Computed values

Compound & Symmetry & System & Method & Remark & Result \\
\hline
V$_{2}$MnSi$_{6}$ & No. 21 & - & DFT (r2SCAN) & - & formation energy per atom -0.4 eV/atom \\
Ni$_{8}$O$_{9}$ & No. 162 & - & r²SCAN+U & - & atomic volume 9 Å³ per atom \\
Pm$_{2}$SeO$_{6}$ & No. 14 & - & hybrid DFT (HSE06) & 4f levels left out & theoretical minimum direct band gap 5.04 eV; theoretical band gap including spin-orbit coupling 4.82 eV \\
Ba$_{3}$BeO$_{4}$ & No. 167 & - & r²SCAN+rVV10 & - & mass per unit volume 5.81 g/cm³; energy relative to competing phases -14 meV/atom; cohesive energy (E$_{coh}$) 5.67 eV/atom \\
Ge2MoN4 & P21/m & - & DFT (r2SCAN) & - & elastic shear modulus 59 GPa; tensile modulus 159 GPa \\
RbCd$_{2}$AlTe$_{4}$ & No. 121 & - & hybrid DFT (HSE06) & - & theoretical energy gap 0.7 eV \\
Ni6V2O9 & P-31c & - & hybrid DFT (HSE06) & - & net spin moment 0.0 μ_B/atom \\
Co$_{4}$SbTe$_{7}$ & No. 156 & - & r²SCAN+rVV10 & - & mass per unit volume 7.79 g/cm³; energy relative to competing phases 63 meV/atom; cohesive energy (E$_{coh}$) 3.49 eV/atom; electronic density of states at the Fermi level N(E$_{F}$) 0.47 per eV per atom \\
La3SnO6 & R-3 & - & DFT (r2SCAN) & - & bulk modulus B$_{0}$ 116 GPa \\
Zr$_{6}$CuAu$_{2}$ & No. 139 & (107) surface plane & DFT (r2SCAN) & - & surface formation energy 1.7 J/m² \\
BaBiO3 & Pnnm & - & hybrid DFT (HSE06) & - & theoretical minimum direct band gap 1.70 eV \\
Mg$_{2}$ZrTiN$_{4}$ & No. 10 & - & r²SCAN+rVV10 & - & theoretical energy gap 0.9 eV \\
Rh$_{3}$GeBi & No. 187 & - & r²SCAN+rVV10 & - & mass per unit volume 11.58 g/cm³; energy relative to competing phases 154 meV/atom; cohesive energy (E$_{coh}$) 5.03 eV/atom; electronic density of states at the Fermi level N(E$_{F}$) 0.61 per eV per atom \\
LaCuSb$_{2}$ & No. 129 & - & DFT (r2SCAN) & - & atomic volume 26 Å³ per atom \\
Sr$_{2}$SiAs$_{2}$TeO$_{12}$ & No. 12 & - & hybrid DFT (HSE06) & - & theoretical energy gap 5.2 eV \\
Cd$_{4}$(SH)S$_{3}$Br & No. 11 & (001) surface plane & r²SCAN+rVV10 & - & IE (semilocal DFT) 7.05 eV; electron affinity at the semilocal level 5.14 eV \\